DFT results

When orthorhombic TiCu₅ in Cmmm is calculated with r²SCAN, the ΔH_f is 0.01 eV per atom.

When monoclinic HfSi₄C₃Ge₂ in Cm is calculated with r²SCAN, the ΔH_f is 0.13 eV per atom.

When orthorhombic Na₂HgBi in Cmcm is calculated with optB86b-vdW (remark: doubtful: it includes the strain energy of another functional's geometry), the ΔH_f is -0.25 eV per atom.

We ran GGA-PBEsol on CaCd2Zn2Te5 in Imm2 and found that its ΔH_f is -0.55 eV per atom.

When IrGe2 in Fm-3m is calculated with r²SCAN, the ΔH_f is -0.21 eV per atom.

When Zn2GeSiSbAs3 in P1 is calculated with GGA-PBEsol, the ΔH_f is -0.09 eV per atom.

When orthorhombic TiWSi₂ in Pmn2₁ is calculated with rSCAN, the ΔH_f is -0.38 eV per atom.

When rhombohedral Nb₂CrMo₃ in R3̄m is calculated with r2SCAN+rVV10, the ΔH_f is 0.13 eV per atom.

We ran PET-MAD-S 1.6 (machine-learned potential) on monoclinic Pb₃SnSSe₃ in Cm and found that its ΔH_f is -0.62 eV per atom.

We ran HSE on trigonal CoSF in P3m1 (remark: doubtful: it includes the strain energy of another functional's geometry) and found that its ΔH_f is -1.17 eV per atom.

We ran r²SCAN on hexagonal TiPdGe in P6̄2m and found that its ΔH_f is -0.71 eV per atom.

We ran r2SCAN+D3(BJ) on triclinic Hg₂AsI₂ in P1̄ and found that its ΔH_f is -0.38 eV per atom.